Computed values

Within r2SCAN+rVV10, monoclinic SrZrGeO₅ (C2/c) is found to have a bulk modulus B of 110 GPa.